Computed values

aminated m-HfO2(001) (3.8 μ-NH2 and 3.8 μ-OH per nm²), reaction [C4H9S]* + HfCl4 → Cl* + [C4H9S]HfCl3 at a full inhibitor layer of butanethiol (bound by BuSH + NH2* → C4H9S* + NH3; 3.8 per nm²), 1.06 nm² periodic slab model by optB88-vdW//r2SCAN+rVV10 (remark: not checked against measurements; the slab has a lower form) -> ΔEr for non-interacting reactants going to non-interacting products 0.93 eV
bare Mo(110), MoO2Cl2 adsorbed on a full inhibitor layer of benzenethiol (bound by PhSH → C6H5S* + ½ H2; 2.0 per nm²), 1.54 nm² cell by rev-vdW-DF2//r2SCAN+rVV10 (remark: not checked against measurements; the inhibitors move aside, over an unknown barrier) -> non-dissociative adsorption energy (negative if bound) -1.97 eV
clean TiN (100) facet, reaction [C5HF6O2]* + Mo(CO)6 → [C5HF6O2]Mo(CO)5* + CO at a full inhibitor layer of hexafluoroacetylacetone (enol) (bound by Hhfac → C5HO2F6* + ½ H2; 2.8 per nm²), 1.78 nm² periodic slab model by optB88-vdW//r2SCAN+rVV10 (remark: not checked against measurements; from a constrained structure, not a true saddle; its electronic state is in doubt) -> surface reaction barrier starting from the adsorbed state 5.04 eV
pristine Ru(0001), dicarbonyl(cyclopentadienyl)cobalt adsorbed on a full inhibitor layer of acetic acid (bound by AcOH → C2H3O2* + ½ H2; 7.6 per nm²), 1.57 nm² periodic slab model by rev-vdW-DF2//r2SCAN+rVV10 (remark: not checked against measurements) -> non-dissociative adsorption energy (negative if bound) -0.37 eV
methylated amorphous SiO2 with 2.8 × 10¹⁴ Si-CH3/cm² and 1.4 × 10¹⁴ OH/cm² (SiOCH model), reaction Ru(PhEt)(Et-chd) → Ru(PhEt)* + Et-chd (Ru(PhEt)(Et-chd) = (1-ethyl-1,4-cyclohexadiene)(ethylbenzene)ruthenium) at a full inhibitor layer of (dimethylamino)trimethylsilane (bound by SiMe3(NMe2) + H* → SiC3H9* + C2H7N; 0.7 per nm²), 1.45 nm² slab cell, gas phase at 10 Pa by transition-state theory on optB88-vdW//r2SCAN+rVV10 (remark: not checked against measurements; crowded by its periodic images; no saddle was found; one patch of a glass that a learned potential made; the products lie above the transition state; the slab may have a lower form; with estimated vibrations) -> log10(net TOF / s⁻¹) at 150 °C, without competing reactions -32.4, log10(net TOF / s⁻¹) at 250 °C, without competing reactions -25.4, log10(net TOF / s⁻¹) at 350 °C, without competing reactions -20.6
bare W(110), reaction Hf(NMe2)4 → Hf(NMe2)3* + NMe2* (Hf(NMe2)4 = tetrakis(dimethylamido)hafnium) at a full inhibitor layer of diethyl disulfide (bound by Et2S2 → 2 C2H5S*; 2.7 per nm²), less one molecule per cell,, 1.48 nm² cell by optB88-vdW//r2SCAN+rVV10 (remark: not checked against measurements; the inhibitors move aside, over an unknown barrier; the reference layer relaxed to a lower form) -> ΔE_rxn (separated reactants → adsorbed products) -0.60 eV
pristine Cu(111), reaction Hf(MeCp)2Me2 → Hf(MeCp)2Me* + Me* (Hf(MeCp)2Me2 = dimethylbis(methylcyclopentadienyl)hafnium), 1.48 nm² periodic slab model by RPBE//r2SCAN+rVV10 (remark: not checked against measurements) -> ΔE_rxn (separated reactants → adsorbed products) 1.49 eV